First-principles data

compound, space group, case, method, remark, result
B3As2Sb, P3m1, "(11-20) facet, 5.2-Å-thick slab", WC, doubtful: it includes the strain energy of another functional's geometry, surface energy 1.5 J/m2
Ga2NAs, R3m, "(11-20) facet, 7.1-Å-thick slab", PBE, -, ionization energy 4.9 eV
ordered WS0.5Se1.5, C2/m, "two-dimensional (2D) nanosheet, thickness 1 layer", r2SCAN+D3(BJ), -, computed band gap 1.7 eV
ZrS, -, "(10-10) film, about 12 Å thick, with N for the outermost S", r²SCAN, -, density of states within about 0.2 eV of the Fermi level 0.468 states/eV per atom